{"formula": "Zn atom inserted into amorphous WSi₂", "case": "starting positions at the largest voids, after relaxation, mean over sites", "xc": "DFT-r2SCAN", "remark": "not checked against measurements; a learned potential made the glass; the glass settled further at some sites", "dissolution energy relative to bulk Zn [eV]": 0.23}
{"formula": "bare (0001) β-Si₃N₄", "case": "O atom (in C12H9Co2O6; bonded to C, and to Si of the surface; O-C 1.23 Å, O-surface Si 1.74 Å) of reacted dicobalt hexacarbonyl tert-butylacetylene (split into C12H9Co2O6 (on N and Si) and H (on N)), θ = 0.67 nm⁻²", "xc": "r2SCAN ΔSCF on r2SCAN+rVV10 geometries", "remark": "its lab check passed, but had no case like this; the surface is metastable, as it has a lower form; other products may be lower", "BE(O 1s) relative to E_vac of the surface prior to adsorption (single-line experimental calibration) [eV]": 539.15}
{"formula": "baddeleyite (zirconium(IV) oxide)", "case": "vacancy-magnesium pair (Va_O–Mg_Zr), charge -1, spin 1/2, on the O site with 3 Zr at a mean 2.09 Å, about C1 symmetry, nucleus: Zr with 6 O at 2.04 to 2.26 Å, with the most spin", "xc": "DFT-HSE06", "remark": "hardly checked against measurements for such a metal; much of the isotropic part may be the PAW potential's error; the isotropic part is numerically unsure by about 3 MHz; the orbital term is left out, and may be large; the isotropic part lacks core polarization", "⁹¹Zr isotropic hyperfine coupling constant [MHz]": -96.5}
{"formula": "cubic Mg₃CdTe₄", "sg": "P-43m", "case": "copper substitutional on cadmium (Cu_Cd), chemically ordered alloy", "xc": "DD-RSH-CAM", "remark": "a charge may not be stable; this method missed its lab check on levels", "zero-phonon transition energy for electron capture by the q = 0 defect [eV]": 1.78, "Franck-Condon shift d_FC for capture of an electron by a center of charge 0 [eV]": 0.23, "average phonon energy for electron capture in charge state 0 [meV]": 28, "lower-bound Huang-Rhys factor for capture of an electron by the defect with charge 0": 8.2, "classical ΔE_b for nonradiative electron capture at charge 0 [eV]": 2.61, "PL peak position for radiative electron capture by the 0 charge state [eV]": 1.55}
{"formula": "gas-phase dissociative ionization e⁻ + VCpF → VF + Cp⁺ + 2 e⁻", "xc": "B2GP-PLYP-D3(BJ)//ωB97X-D3(BJ)", "remark": "not checked against measurements", "thermochemical threshold at 0 K [eV]": 12.84}
{"formula": "gaseous Ni(EtCp)F", "case": "name: (ethylcyclopentadienyl)fluoronickel", "xc": "G0W0@ωB97X-D3(BJ)//ωB97X-D3(BJ)", "remark": "not checked against measurements", "binding energy of occupied level 7 counted down from the HOMO, degenerate levels counted once [eV]": 11.1, "binding energy of occupied level 8 counted down from the HOMO, degenerate levels counted once [eV]": 12.0, "binding energy of occupied level 9 counted down from the HOMO, degenerate levels counted once [eV]": 12.0, "binding energy of occupied level 10 counted down from the HOMO, degenerate levels counted once [eV]": 12.0, "binding energy of occupied level 11 counted down from the HOMO, degenerate levels counted once [eV]": 12.3, "binding energy of occupied level 12 counted down from the HOMO, degenerate levels counted once [eV]": 12.3}
{"formula": "a-In-Zn-O (cation ratio In:Zn = 5:1)", "case": "O atom (bonded to 3 In and 1 Zn; 3.42 Å from the defect) at interstitial H (charge +1; as a hydroxyl; nearest metals Zn at 2.4 Å, In at 2.6 Å, In at 2.7 Å, In at 2.8 Å and Zn at 2.8 Å)", "xc": "LAK on r2SCAN geometries", "remark": "such values missed their lab check; a learned potential made the glass", "C_Q (e²qQ/h) of ¹⁷O [MHz]": -0.88}
{"formula": "a-In-Zn-O (cation ratio In:Zn = 1:3)", "case": "Zn atom (bonded to 4 O; 3.99 Å from the defect) at an O vacancy with one H 3.5 Å away (charge -1; as H on metal; the missing O was bonded to 1 In and 3 Zn; the metals nearest to the vacant site are Zn at 1.5 Å, Zn at 2.0 Å, Zn at 2.1 Å, In at 2.1 Å and In at 3.5 Å)", "xc": "DFT-r2SCAN", "remark": "not checked against measurements; a learned potential made the glass; it may ionize in a larger cell; metals trap two of the electrons, and in HSE06 such forms are almost never as stable as charge +1; without the cell's charged background, about 0.2 eV higher per unit of positive charge; with the core hole its sign may differ", "ΔE_B(Zn 1s, initial state) with respect to the pristine-film Zn average [eV]": -0.35, "Zn 1s binding energy shift without final-state effects, relative to the same atom in the absence of the defect [eV]": -0.20}
{"formula": "wurtzite ZnO", "sg": "P63mc", "case": "Na on Zn's site next to Si on Zn's site, in its lowest form at each charge", "xc": "DD-r2SCAN", "remark": "not checked against measurements", "relaxation volume in charge state +1 with the Fermi level at the valence band maximum [Å^3]": 2.8, "relaxation volume of the defect with charge +1, electron chemical potential at the CBM [Å^3]": 5.3, "linear strain dependence of the formation energy under in-plane biaxial tension on (001), defect charge +1, Fermi level pinned at the valence band edge [meV/%]": -68, "rate of change of the formation energy with uniaxial-stress tensile strain along [100], q = +1, Fermi energy at the valence band edge, lowest value over orientations [meV/%]": -35, "upper limit over orientations of the formation energy vs. tensile strain slope, uniaxial stress along [100], charge +1, Fermi energy at the valence band edge [meV/%]": -7}
{"formula": "ZnTe", "sg": "F-43m", "case": "Co on Zn's site, net spin 3 μB at charge 0 and 2 μB at charge -1", "xc": "DFT-HSE06", "remark": "such values missed their lab check", "FWHM at 0 K of the luminescence from electron capture by a centre of charge 0 [eV]": 0.11, "emission FWHM at 0 K for hole capture in charge state -1 [eV]": 0.12}
{"formula": "CuAu-type InGaAs₂", "case": "vacancy-beryllium pair (Va_As–Be_Ga), alloy with ordered site occupancies, energetically preferred defect structure taken separately for each charge", "xc": "DFT-HSE06", "remark": "not checked against measurements", "(+2/0) transition level above the valence band [eV]": 0.07, "pressure coefficient of the energy separation from the VBM up to the (+2/0) level [meV/GPa]": -108, "pressure coefficient of E_C − ε(+2/0) [meV/GPa]": 211}
{"formula": "β-ZrF4(100) with one added ZrF4 unit", "case": "reaction Zr* + 4 F* + 4 HCOOH(g) → Zr(HCOO)4(g) + 4 HF(g) at the added Zr atom (originally bonded to 6 F), 1.54 nm² cell", "xc": "RPBE//r2SCAN+rVV10", "remark": "r2SCAN+rVV10 missed its lab check on which materials etch", "overall energy of reaction per atom etched [eV]": 1.64}
{"formula": "aqueous cleavage of the Si-O bond of Si-OH at a corner of the cube Si8O12, whose other corners bear H (a cluster model of SiO2) by HF", "case": "3 additional explicit water molecules, 1 M etchant, associative mechanism", "xc": "PBE0-D3(BJ)/SMD//B3LYP-D4", "remark": "this method missed its lab check", "ΔG(separated reactants → TS1) for Si-F formation with 2 H transfers at 25 °C [kJ mol⁻¹]": 61.0, "relative Gibbs energy of intermediate 1 (adduct, 25 °C, separated reactants = 0) [kJ mol⁻¹]": 58.2, "free energy at 25 °C of the second activated complex (2 hydrogen transfers) relative to the sum of the individual reactant free energies [kJ mol⁻¹]": 63.5, "G(INT2, adduct) − G(separated reactants) at 25 °C [kJ mol⁻¹]": 50.6}
{"formula": "amorphous In-Ga-Zn oxide (In:Ga:Zn = 1:2:1)", "case": "Zn atom (bonded to 6 O at 1.99 to 2.36 Å), defect-free, quenched sample 7", "xc": "r2SCAN with semicore states", "remark": "such values missed their lab check; a learned potential made the glass", "⁶⁷Zn quadrupolar coupling constant C_Q [MHz]": -22.1}
{"formula": "aqueous cleavage of the Si-O bond of Si(OSi(OH)3)(OH)2-OSi(OH)3 (a cluster model of SiO2) by water (helped by H3PO4)", "case": "3 additional explicit water molecules, 1 M etchant, associative mechanism", "xc": "PBE0-D3(BJ)/SMD//B3LYP-D4", "remark": "this method missed its lab check; in ωB97M-V/SMD it lies below a neighboring minimum, so is no barrier from that side", "Gibbs free energy of the first transition state (Si-O bond formation) relative to the separated reactants at 25 °C [kJ mol⁻¹]": 51.3}
{"formula": "rearranged form of amorphous HfO2 with F, then modified (O replaced by 2 F: 3.3 per nm²)", "case": "recoil ejection of HfF5 from the surface, kick along the outward surface normal applied to HfF₅ as a unit, bridging ligands included, 1 Hf-O, 1 Hf-F and 4 F-Hf surface bonds, Hf 2.21 Å beneath the topmost atom, 1.19 nm² supercell, T = 0 K", "xc": "r2SCAN molecular dynamics", "remark": "not checked against measurements; it probably comes clear as an ion, and the cost of making it neutral is counted; may be off, as the trajectory didn't conserve energy well; a learned potential made the glass", "outward E_kin of HfF₅ after escape (estimate for 15.99 eV recoil) [eV]": 0.28}
{"formula": "orthorhombic dinickel silicide", "sg": "Pnma", "case": "iron diffusion via vacancies, at a Ni lattice site with a paired Ni vacancy, cell axes ordered b < a < c", "xc": "DFT-r2SCAN", "Q_B(Fe, TS) from Bader charge analysis [e]": -0.05, "m_Fe at the TS [μB]": 1.78, "transition-state relaxation volume [Å^3]": -1.0, "minimum Fe-Si distance at the transition state [angstrom]": 2.29, "minimum Fe-Ni distance at the transition state [angstrom]": 2.57}
{"formula": "an O vacancy near the interface of SiO2 on Si0.75Ge0.25(110) strained to Si", "case": "2.4 Å into the amorphous SiO2 from interface 1, at a site bonded to 2 Si, Fermi level at the VBM of Si0.75Ge0.25, against O2 molecules", "xc": "DFT-r2SCAN", "remark": "one site in one model; not converged with the cell's size; not checked against measurements", "E_f (q = +2) [eV]": 8.62}
{"formula": "hexagonal carborundum", "sg": "P6₃mc", "case": "interstitial Na at the core of the basal 90° Shockley partial dislocation with C core atoms, 4H polytype, Burgers vector 1/3⟨1-100⟩, line along ⟨11-20⟩, glide plane (0001), core structure: glide set, with the single-period reconstruction, one defect per 12.3 Å of line", "xc": "DFT-r2SCAN", "remark": "this method missed its lab check in Si; the clean core has a lower form, which was corrected for", "segregation energy to the dislocation for charge state +1, sign chosen so that positive means attraction [eV]": 2.13}
{"formula": "gaseous SeMe(NHtBu)", "case": "name: (tert-butylamido)(methyl)selenium", "xc": "ωB97X-D3(BJ)", "zero point energy (ZPE) [eV]": 4.821}
{"formula": "cubic OsAl", "sg": "Pm-3m", "case": "tantalum diffusion via vacancies, Al-site substitutional–vacancy pair, vacancy also on the Al site", "xc": "DFT-r2SCAN", "remark": "in the lowest pair an atom of Os has filled the Al vacancy and left its own site empty", "Bader charge on Ta in the most stable configuration [e]": 1.51, "Ta magnetic moment in the lowest-energy configuration [μB]": 0, "defect relaxation volume in the ground state [Å^3]": 3.7, "closest Ta-Os contact in the lowest-energy structure [angstrom]": 2.63, "closest Ta-Al contact in the lowest-energy structure [angstrom]": 2.94}
{"formula": "ZrSi2", "sg": "Cmcm", "case": "Mo migration by the vacancy mechanism, on Zr's site, paired with a vacancy of Zr, axes c < a < b", "xc": "optB86b-vdW on r2SCAN geometries", "remark": "the same calculation in r2SCAN missed its lab check; an upper bound", "activation energy of diffusion at a fixed vacancy concentration [eV]": 4.30}
{"formula": "alpha-cristobalite SiO₂ (101) surface carrying 4.9 × 10¹⁴ single silanols/cm²", "case": "band of the O-H stretch of hydrogen-bonded OH2 bonded to Mg (one mode per cell) at the reacting site before the step Mg-O-H* + Hf(NMe2)4 → Mg-O-Hf(NMe2)3* + HNMe2 (earlier: MgCp2 binds at O-H and loses Cp as CpH, then H2O replaces the grafted group's Cp with OH, releasing CpH), 1.6 nm² surface cell", "xc": "rev-vdW-DF2", "remark": "such values missed their lab check in r2SCAN+rVV10; other bonds also changed, which the equation doesn't show", "harmonic frequency [cm⁻¹]": 3121}
{"formula": "amorphous oxide with a metal composition of In:Ga:Zn = 2:3:1", "case": "O atom (bonded to 1 In and 2 Zn; 3.05 Å from the defect) at an O vacancy holding one H (charge +1; as H on metal; the missing O was bonded to 1 In, 1 Ga and 2 Zn; nearest metals Zn at 1.9 Å, Zn at 2.0 Å, Ga at 2.1 Å, In at 2.4 Å and In at 3.3 Å)", "xc": "DFT-r2SCAN", "remark": "not checked against measurements; a learned potential made the glass; without the cell's charged background, about 0.2 eV higher per unit of positive charge; with the core hole its sign may differ", "ΔE_B(O 1s, initial state) with respect to the pristine-film O average [eV]": -0.22, "O 1s binding energy shift without final-state effects, relative to the same atom in the absence of the defect [eV]": 0.09}